DFT results

At the HSE06+D3(BJ) level, CoAsO4 in C2/m (+1.2% biaxial strain in the (100) plane) shows a calculated bandgap energy of 4.17 eV.